With PBEsol on r2SCAN+rVV10 geometries, we obtain for a ferroelectric Pca2_1 Hf0.5Zr0.5O2(001) film sandwiched between Ti-terminated TiN(111) electrodes under short-circuit conditions (8 cation planes thick, ordered alloy, rock-salt TiN strained to fit the film, abrupt single-domain model, polarization counted from cubic fluorite, with 1/2 O removed and 1/2 F added for each outermost cation at its top interface, polarized away from the top interface) (remark: the same calculation in HSE06 missed its lab check; the film became distorted at an interface) a Φ_n (P pointing away from the interface) of 0.78 eV, a conduction-band offset from the electrode Fermi level (P toward the interface) of 0.33 eV, a hole barrier Φ_h at the interface with negative bound polarization charge of 3.23 eV and a hole injection barrier at the electrode to which the polarization points of 3.68 eV.

With PBEsol with a finer k-mesh on r2SCAN+rVV10 geometries, we obtain for a ferroelectric Pca2_1 Hf0.5Zr0.5O2(001) film sandwiched between Ta-terminated TaN(111) electrodes under short-circuit conditions (8 cation planes thick, ordered alloy, rock-salt TaN strained to fit the film, abrupt single-domain model, polarization counted from cubic fluorite, with 1/2 O added and 1/2 H added for each outermost cation at its top interface, polarized toward the top interface) (remark: the same calculation in HSE06 missed its lab check; an electrode reconstructed) a Φ_n (P pointing away from the interface) of 0.81 eV, a conduction-band offset from the electrode Fermi level (P toward the interface) of 1.11 eV, a hole barrier Φ_h at the interface with negative bound polarization charge of 3.23 eV and a hole injection barrier at the electrode to which the polarization points of 2.93 eV.